Sc2TiN (#71) | GGA-PBEsol | VRH Poisson's ratio 0.287 | vL (polycrystal) 6.739 km/s | shear sound speed (polycrystalline) 3.684 km/s | Debye characteristic temperature from elastic data 480.7 K
Sr2TlGa3P4 (#8) | LDA (remark: doubtful: it includes the strain energy of another functional's geometry) | enthalpy of formation -0.60 eV per atom
InAl4Sb4P (Cm) | r²SCAN | enthalpy of formation -0.31 eV per atom
BiSb3Nb4O16 (#1) | r²SCAN | calculated VBM–CBM gap 2.73 eV
Ba2PdAgC (#123) | LDA | enthalpy of formation -0.06 eV per atom
ordered Mg2Si0.5Ge0.5O4 (#216) | r²SCAN | direction-averaged lattice contribution to the thermal conductivity at room temperature 25.11 W/(m·K) | directionally averaged lattice thermal conductivity at room temperature without isotope scattering 25.96 W/(m·K)
Rb3CdH5 (#140) | MACE-MPA-0 (machine-learned potential) | compression modulus 20 GPa
ordered Rb0.8Li0.2H (#166) | r2SCAN-L (remark: doubtful) | electron band mass 0.51 m_e
LiSr2AgSb2 (#187) | BEEF-vdW | elastic constant C33 45.89 GPa | elastic constant C44 23.38 GPa | VRH Poisson's ratio 0.207 | vL (polycrystal) 3.707 km/s | shear sound speed (polycrystalline) 2.254 km/s | Debye characteristic temperature from elastic data 240.5 K
Sr2ZnSi (#38) | HSEsol | compression modulus 35 GPa
TiRu2In (#225) | LDA | elastic constant C44 93.78 GPa | VRH Poisson's ratio 0.350 | vL (polycrystal) 5.709 km/s | shear sound speed (polycrystalline) 2.743 km/s | Debye characteristic temperature from elastic data 373.6 K
Cu2TiAs2 (#164) | HSE | mean atomic volume 16.0 A^3/atom